According to PBEsol ΔSCF on r2SCAN geometries, the Be_i-As_N associate in wurtzite gallium(III) nitride (charge +2, atom: Be with 3 N at 1.71 Å and 6 Ga at 2.27 to 2.59 Å, part of the defect) (remark: such values missed their lab check, which had only other elements) has a Be 1s binding energy minus that of beryllium substituting for gallium in charge state -1 of 2.86 eV.